First-principles data

Formula; Space group; System; Functional; Remark; Migration barrier for diffusion along [001] (without zero-point energy) [eV]; Migration barrier for diffusion along [001] (with zero-point energy) [eV]
Ru; P63/mmc, no. 194; H diffusing interstitially; DFT (r2SCAN); this method missed its lab check on activation energies; 0.50; 0.55
CuAl2; I4/mcm, no. 140; Cl diffusing interstitially; DFT (r2SCAN); not checked against measurements; 1.15; 1.13